At the MACE-MPA-0 (machine-learned potential) level, GdSnO (space group P4/nmm, tetragonal) shows a volume per atom of 21.4 Å³ per atom.